Formula & Case & Theory & Result \\
\hline
first transition state in the aqueous cleavage of the Si-N bond of Si(NHSiH3)(OH)2-NHSiH3 (a cluster model of silicon nitride) by F⁻ & 3 further explicit waters, etchant at 1 mol/L, associative path; at this point: Si-F forms & ωB97M-V/SMD//B3LYP-D4 & Wiberg bond index (WBI) for the Si-N bond to the departing group 0.76; IAO charge on the central Si atom 1.82 e; leaving-nitrogen IAO charge -1.19 e; WBI of the forming Si–F bond 0.16 \\
the second intermediate in the aqueous cleavage of the Si-N bond of Si(OH)3-NH2 (a cluster model of silicon nitride) by OH⁻ & 3 further explicit waters, etchant at 1 mol/L, associative path; at this point: adduct & ωB97M-V/SMD//B3LYP-D4 & Wiberg bond index (WBI) for the Si-N bond to the departing group 0.37; IAO charge on the central Si atom 1.85 e; leaving-nitrogen IAO charge -0.76 e \\
first intermediate of the wet-etch step in which aqueous H$_3$PO$_4$ breaks the Si-N bond of the silicon nitride cluster Si(NHSiH$_3$)$_2$(NH$_2$)-NHSiH$_3$ & 3 further explicit waters, etchant at 1 mol/L, associative path; at this point: adduct & ωB97M-V/SMD//B3LYP-D4 & Wiberg bond index (WBI) for the Si-N bond to the departing group 0.67; IAO charge on the central Si atom 1.71 e; leaving-nitrogen IAO charge -1.15 e; Wiberg bond index of the newly formed Si–O bond 0.46 \\
transition state 2 of the aqueous-phase Si(NH$_2$)$_3$-N(CH$_3$)$_2$ + H$_3$PO$_4$ reaction (Si–N scission, cluster model of SiCN) & 3 further explicit waters, etchant at 1 mol/L, associative path; at this point: Si-N breaks & ωB97M-V/SMD//B3LYP-D4 & Wiberg bond index (WBI) for the Si-N bond to the departing group 0.08; IAO charge on the central Si atom 1.81 e; leaving-nitrogen IAO charge -0.53 e \\